Formula  Symmetry  Functional  Result
Na₄ScSbO₆  #5  r2SCAN  elastic constant (C11) 214 GPa; elastic constant (C12) 63.3 GPa; elastic constant (C13) 31.7 GPa; elastic constant (C22) 217 GPa; elastic constant (C23) 29.0 GPa; elastic constant (C33) 163 GPa
YAlSi  #63  r2SCAN  elastic constant (C11) 191 GPa; elastic constant (C12) 62.1 GPa; elastic constant (C13) 36.5 GPa; elastic constant (C22) 174 GPa; elastic constant (C23) 38.2 GPa; elastic constant (C33) 204 GPa
BaAg₂SbAs  #129  r²SCAN+rVV10  elastic constant (C11) 92.3 GPa; elastic constant (C12) 47.4 GPa; elastic constant (C13) 50.8 GPa; elastic constant (C33) 91.2 GPa; elastic constant (C44) 26.1 GPa; elastic constant (C66) 19.8 GPa
CoSe₂  #12  r2SCAN  elastic constant (C46) -5.9 GPa
Sc₈C₃OSe₃  #166  r2SCAN  elastic constant (C11) 228 GPa; elastic constant (C12) 65.3 GPa; elastic constant (C13) 62.8 GPa; elastic constant (C33) 202 GPa; elastic constant (C44) 86.4 GPa; elastic constant (C14) -16.7 GPa
MgTi₂FeIr₂Ga₂  #115  r2SCAN  elastic constant (C11) 302 GPa; elastic constant (C12) 64.8 GPa; elastic constant (C13) 149 GPa; elastic constant (C33) 204 GPa; elastic constant (C44) 113 GPa; elastic constant (C66) 31.2 GPa
Y₂VPt₃Ge₄  #115  r2SCAN  elastic constant (C11) 180 GPa; elastic constant (C12) 99.8 GPa; elastic constant (C13) 122 GPa; elastic constant (C33) 184 GPa; elastic constant (C44) 52.0 GPa; elastic constant (C66) 52.5 GPa
FeV₂O₆  #15  r²SCAN+U  elastic constant (C46) 9.8 GPa
ordered Sn₂SbTe₀.₅Se₀.₅  #42  r²SCAN+rVV10  elastic constant (C44) 7.5 GPa; elastic constant (C55) 32.3 GPa; elastic constant (C66) 15.3 GPa
NbNi₂Zn  #225  r2SCAN  elastic constant (C11) 235 GPa; elastic constant (C12) 177 GPa; elastic constant (C44) 77.6 GPa
YHfB₄  #191  r2SCAN  elastic constant (C11) 503 GPa; elastic constant (C12) 46.0 GPa; elastic constant (C13) 89.4 GPa; elastic constant (C33) 411 GPa; elastic constant (C44) 212 GPa
TaNiGe  #62  r2SCAN  elastic constant (C11) 337 GPa; elastic constant (C12) 187 GPa; elastic constant (C13) 120 GPa; elastic constant (C22) 306 GPa; elastic constant (C23) 194 GPa; elastic constant (C33) 325 GPa
LaP₅  #11  r2SCAN  elastic constant (C44) 26.1 GPa; elastic constant (C55) 25.8 GPa; elastic constant (C66) 34.0 GPa; elastic constant (C15) -31.9 GPa; elastic constant (C25) -9.7 GPa; elastic constant (C35) -16.6 GPa
Zr₂FePdBi₂  #122  r2SCAN  elastic constant (C11) 206 GPa; elastic constant (C12) 84.5 GPa; elastic constant (C13) 79.2 GPa; elastic constant (C33) 215 GPa; elastic constant (C44) 50.9 GPa; elastic constant (C66) 40.6 GPa
Li2FeSiO4  P21/c  r²SCAN+U  elastic constant (C46) 8.1 GPa
FeCoSi₂  #8  r2SCAN  elastic constant (C44) 118 GPa; elastic constant (C55) 148 GPa; elastic constant (C66) 147 GPa; elastic constant (C15) -22.5 GPa; elastic constant (C25) -9.8 GPa; elastic constant (C35) -6.8 GPa
beta-Li₂SnO₃  -  r2SCAN  elastic constant (C46) 28.2 GPa
GeO₂  #5  r2SCAN  elastic constant (C46) 5.1 GPa
Ta4Nb5  I4/mmm  r2SCAN  elastic constant (C11) 269 GPa; elastic constant (C12) 149 GPa; elastic constant (C13) 147 GPa; elastic constant (C33) 270 GPa; elastic constant (C44) 38.8 GPa; elastic constant (C66) 39.2 GPa
HfCuGeAs  #129  r2SCAN  elastic constant (C11) 246 GPa; elastic constant (C12) 79.8 GPa; elastic constant (C13) 85.7 GPa; elastic constant (C33) 182 GPa; elastic constant (C44) 71.2 GPa; elastic constant (C66) 97.1 GPa
Ag₂As₃  #12  r2SCAN  elastic constant (C46) 0.6 GPa
Ag5SeF2  Cm  r2SCAN  elastic constant (C44) 15.6 GPa; elastic constant (C55) 8.9 GPa; elastic constant (C66) 15.9 GPa; elastic constant (C15) -4.0 GPa; elastic constant (C25) -0.2 GPa; elastic constant (C35) -9.0 GPa
ScTiNi₂Sn₂  #160  r2SCAN  elastic constant (C11) 192 GPa; elastic constant (C12) 78.6 GPa; elastic constant (C13) 84.4 GPa; elastic constant (C33) 183 GPa; elastic constant (C44) 63.3 GPa; elastic constant (C14) 8.7 GPa
GeVO4  Cmmm  r²SCAN+U  elastic constant (C44) 145 GPa; elastic constant (C55) 178 GPa; elastic constant (C66) 75.5 GPa
Zr₂Zn₂Al  #65  r2SCAN  elastic constant (C11) 199 GPa; elastic constant (C12) 65.1 GPa; elastic constant (C13) 91.1 GPa; elastic constant (C22) 212 GPa; elastic constant (C23) 71.6 GPa; elastic constant (C33) 159 GPa
Ti₂Nb₆Mo  #2  r2SCAN  elastic constant (C11) 217 GPa; elastic constant (C12) 143 GPa; elastic constant (C13) 134 GPa; elastic constant (C22) 235 GPa; elastic constant (C23) 131 GPa; elastic constant (C33) 222 GPa
SrScAu  P4/nmm  r2SCAN  elastic constant (C11) 63.8 GPa; elastic constant (C12) 35.5 GPa; elastic constant (C13) 35.4 GPa; elastic constant (C33) 57.9 GPa; elastic constant (C44) 16.3 GPa; elastic constant (C66) 14.6 GPa
C₁₆H₁₆Ag₂F₆N₂O₆S₄  #2  r²SCAN+rVV10  elastic constant (C11) 20.9 GPa; elastic constant (C12) 10.3 GPa; elastic constant (C13) 17.3 GPa; elastic constant (C22) 21.3 GPa; elastic constant (C23) 11.2 GPa; elastic constant (C33) 25.5 GPa
Sc₆PN₂S₃  #12  r2SCAN  elastic constant (C46) -6.9 GPa
SrHfSi₂O₇  #5  r2SCAN  elastic constant (C46) 25.0 GPa
CuMoF6  P-1  r²SCAN+U  elastic constant (C45) -12.7 GPa; elastic constant (C46) -7.0 GPa; elastic constant (C56) 18.4 GPa
BaCaMnTe3  Cmcm  r²SCAN+rVV10  elastic constant (C44) 0.1 GPa; elastic constant (C55) 21.6 GPa; elastic constant (C66) 29.9 GPa